DFT (PBEsol) gives Rb4RuO4 in C2/m a formation energy per atom of -1.23 eV atom⁻¹.
MEAM (force field) gives Co5Ni in P4/mmm a bulk modulus B0 of 198 GPa.
HSE06+BSE predicts that LiO2Cl in #63 has a lowest direct exciton binding energy of 3.263 eV and a lowest bright exciton energy of 3.920 eV.
DFT (PBEsol) gives Ag2Ga2GeO6 in #12 a shortest center-to-vertex distance in the Ga coordination polyhedron of 1.966 Å and a longest center-to-vertex distance in the Ga coordination polyhedron of 2.018 Å.
DFT (PBEsol) predicts that Fe3PtMn2 in Cmmm (remark: doubtful) has a lowest zone-centre optic mode frequency (negative when imaginary) of 145.8 1/cm.
r2SCAN meta-GGA gives Sn7Ge3Pb2 in P3m1 a formation energy per atom of 0.09 eV atom⁻¹.
HSE06 hybrid DFT predicts that Cu2ZnSiS2Te2 in #5 (under biaxial strain of +1.5% in the (001) plane) has an atomic volume of 22.6 Å³/atom.
DFT (PBEsol) predicts that the magnesium zinc selenide MgZn2Se3 in #8 has a total (electronic + ionic) dielectric constant of 9.2.